DFT results

1. bare TiN(100), reaction [CHO2]* + MoCl5 → Cl* + [CHO2]MoCl4* at a full inhibitor layer of HCOOH (bound by HCOOH → CHO2* + ½ H2; 5.6 per nm²), 1.78 nm² cell: r2SCAN+rVV10 (remark: not checked against measurements; its electronic state is in doubt) E(adsorbed products) − E(separated reactants) -1.61 eV
2. Heusler MgNi2In, r2SCAN structure: LAK ρλ at constant λ 7.65 ×10⁻¹⁶ Ω m²
3. pristine Cu(111), Hf atom (bonded to 4 Br, and to 3 Cu of the surface) of intact adsorbed HfBr4, coverage 1.14 per nm²: RPBE ΔSCF on r2SCAN+rVV10 geometries (remark: its lab check passed, but had no case like this; its calibration, in a metal, may not carry over; less sure for a transition metal in a compound) Hf 4f7/2 binding energy (referenced to the Fermi level, calibrated to one measured line) 15.78 eV
4. the aqueous cleavage of the Si-Si bond of SiH3-SiH3 (a cluster model of silicon) by HF2⁻, 3 further explicit waters, etchant at 1 mol/L, associative path: DLPNO-CCSD(T)/CBS//B3LYP-D4 plus ωB97M-V/SMD solvation (remark: this method missed its lab check; the change with temperature is unreliable) base-10 logarithm of the per-bond Eyring rate in s⁻¹ at 80 °C and an etchant concentration of 1 mol L⁻¹ -3.6